Calculations on a C–vacancy defect pair ($\mathrm{C_{N}}$–$\mathrm{V_{N}}$) in sinoite (Si$_{2}$N$_{2}$O) (charge +3, spin 1/2, about C1 symmetry, nucleus: Si with 1 O at 1.61 Å and 3 N at 1.71 to 1.74 Å, 4.43 Å from the atom with the most spin) with PBEsol on HSE06 geometries yield a Voronoi spin population of the atom of 0.003 electrons.

Calculations on a F–F defect pair ($\mathrm{F_{O}}$–$\mathrm{F_{O}}$) in monoclinic HfO$_{2}$ (#14) (charge -1, spin 1/2, on the O site with 3 Hf at a mean 2.08 Å and the O site with 3 Hf at a mean 2.08 Å, about C1 symmetry, nucleus: F with 3 Hf at 2.23 to 2.33 Å, 1 F at 2.28 Å and 2 O at 2.53 to 2.54 Å, part of the defect, 2.23 Å from the atom with the most spin) with PBEsol on HSE06 geometries yield a Voronoi spin population of the atom of 0.018 electrons.

With r²SCAN on HSE06 geometries, we obtain for a N–vacancy defect pair ($\mathrm{N_{C}}$–$\mathrm{V_{C}}$) in zinc-blende SiC (3C polytype, charge 0, spin 1/2, about Cs symmetry, nucleus: C with 4 Si at 1.87 to 1.89 Å, 1.87 Å from the atom with the most spin, mean of 2 alike) a Voronoi spin population of the atom of 0.021 electrons.

Calculations on Si-site Re ($\mathrm{Re_{Si}}$) in α-quartz SiO$_{2}$ (#154) (charge -1, spin 2, about C2 symmetry, nucleus: Si with 4 O at 1.57 to 1.63 Å, 3.31 Å from the atom with the most spin, mean of 2 alike) with r²SCAN on HSE06 geometries (remark: the ground state is unsure) yield a Voronoi spin population of the atom of 0.016 electrons.

With PBEsol on HSE06 geometries, we obtain for a Si–O defect pair ($\mathrm{Si_{N}}$–$\mathrm{O_{i}}$) in beta-Si$_{3}$N$_{4}$ (charge 0, spin 1/2, on the N site with 3 Si at a mean 1.74 Å, about C1 symmetry, nucleus: Si with 4 N at 1.71 to 1.74 Å, 3.44 Å from the atom with the most spin) (remark: this charge is never the stable one) a Voronoi spin population of the atom of 0.003 electrons.

With HSE06 hybrid DFT, we obtain for the Mo interstitial ($\mathrm{Mo_{i}}$) in Si (charge +1, spin 1/2, about C3v symmetry, nucleus: Si with 4 Si at 2.35 to 2.36 Å, 4.52 Å from the atom with the most spin, mean of 3 alike) (remark: sensitive to the k-mesh) a Voronoi spin population of the atom of 0.002 electrons, a s contribution to the site's PAW-sphere spin magnetisation of 0.001 electrons and a local p-channel spin population (PAW-sphere projection) of 0.001 electrons.

Calculations on a vacancy–F defect pair ($\mathrm{V_{Ge}}$–$\mathrm{F_{i}}$) in zinc-blende Si$_{0.5}$Ge$_{0.5}$ (an ordered alloy, charge -1, spin 1, about Cs symmetry, nucleus: Si with 1 F at 1.63 Å and 3 Si at 2.34 Å, part of the defect, 4.12 Å from the atom with the most spin) with DD-PBE0 on HSE06 geometries yield a Voronoi spin population of the atom of 0.003 electrons.

Calculations on an O vacancy ($\mathrm{V_{O}}$) in baddeleyite (ZrO$_{2}$) (charge +1, spin 1/2, on the O site with 3 Zr at a mean 2.09 Å, about C1 symmetry, nucleus: Zr with 6 O at 2.04 to 2.26 Å, 3.47 Å from the atom with the most spin) with HSE06 hybrid DFT yield a Voronoi spin population of the atom of 0.203 electrons, a s contribution to the site's PAW-sphere spin magnetisation of 0.014 electrons, a local p-channel spin population (PAW-sphere projection) of 0.005 electrons, a d-orbital spin population in the atom's PAW sphere of 0.082 electrons and a N$_{f}$↑ − N$_{f}$↓ in the atom's PAW sphere of 0.001 electrons.

With r²SCAN on HSE06 geometries, we obtain for the Ti interstitial ($\mathrm{Ti_{i}}$) in GaN (charge +2, spin 1, about C3v symmetry, nucleus: Ga with 4 N at 1.90 to 2.03 Å and 1 Ti at 2.65 Å, 2.65 Å from the atom with the most spin, mean of 3 alike) a Voronoi spin population of the atom of 0.012 electrons.

Calculations on an oxygen divacancy ($\mathrm{V_{O}}$–$\mathrm{V_{O}}$) in cubic Y$_{2}$O$_{3}$ (charge -1, spin 1/2, about C2 symmetry, nucleus: Y with 4 O at 2.31 to 2.34 Å, with the most spin) with PBEsol on HSE06 geometries yield a Voronoi spin population of the atom of 0.287 electrons.

Calculations on Ni on Ga's site in beta-Ga2O3 (C2/m) (charge 0, spin 1/2, on the Ga site with 6 O at a mean 2.00 Å, about C1 symmetry, nucleus: Ni with 6 O at 1.89 to 2.12 Å, part of the defect and with the most spin) with DD-PBE0 on HSE06 geometries yield a Voronoi spin population of the atom of 0.908 electrons.

With HSE06 hybrid DFT, we obtain for a Cu–F defect pair ($\mathrm{Cu_{Zn}}$–$\mathrm{F_{O}}$) in ZnO (charge +1, spin 1/2, about Cs symmetry, nucleus: Cu with 3 O at 1.87 to 1.90 Å, part of the defect and with the most spin) a Voronoi spin population of the atom of 0.757 electrons, a s contribution to the site's PAW-sphere spin magnetisation of 0.007 electrons, a local p-channel spin population (PAW-sphere projection) of 0.010 electrons and a d-orbital spin population in the atom's PAW sphere of 0.734 electrons.

Calculations on an oxygen–silicon divacancy ($\mathrm{V_{O}}$–$\mathrm{V_{Si}}$) in HfSiO$_{4}$ (#141) (charge -1, spin 1/2, about C1 symmetry, nucleus: Si with 4 O at 1.62 to 1.63 Å, 3.74 Å from the atom with the most spin) with DD-PBE0 on HSE06 geometries (remark: this charge is never the stable one) yield a Voronoi spin population of the atom of 0.009 electrons.

With r²SCAN on HSE06 geometries, we obtain for P-site O ($\mathrm{O_{P}}$) in GaP (charge 0, spin 1/2, about C3v symmetry, nucleus: P with 4 Ga at 2.36 Å, 5.95 Å from the atom with the most spin, mean of 3 alike) a Voronoi spin population of the atom of 0.018 electrons.